DFT results

PBE run on tetragonal Ruddlesden-Popper Sr3Hf2O7 (I4/mmm), at 10 GPa finished: volume strain ε_V = -6.191 %
PBE+D3(BJ) run on WMoS2Se2 (P3m1, #156), at 0.5 GPa finished: volume strain ε_V = -0.946 %
PBE run on Sr2ZrTiO6 (I4/m, #87), at 4 GPa finished: volume strain ε_V = -2.424 %
PBE run on MgAl2ZrO6 (R32, #155), at 3 GPa finished: volume strain ε_V = -1.552 %